Q: What does HSE06 hybrid DFT give for a neutral Cu interstitial in RaCoTeO6 [P312] (27-atom cell)?
A: The total spin magnetic moment of the cell is 2 Bohr magnetons and the max. atomic spin moment ms is 0.552 Bohr magnetons.

Q: What does GAM give for a neutral Ni interstitial in Ba3CaRu2O9 [P63/mmc] (30-atom cell) (remark: not the ground state)?
A: The total spin magnetic moment of the cell is 6.005 Bohr magnetons and the max. atomic spin moment ms is 1.582 Bohr magnetons.

Task: estimate the PBEsol+U result for Cd_{Na} in Ba₂Na₂O₂S₄U [#2] (x_Cd = 25%).
Answer: total spin magnetic moment of the cell 1 Bohr magnetons and max. atomic spin moment ms 1.094 Bohr magnetons

Q: What does DFT-LDA give for N_{O} (next to 2 Bi and 1 In) in BiInO₄ [#65] (1-in-16 replacement)?
A: The total spin magnetic moment of the cell is 0.991 Bohr magnetons and the max. atomic spin moment ms is 1.014 Bohr magnetons.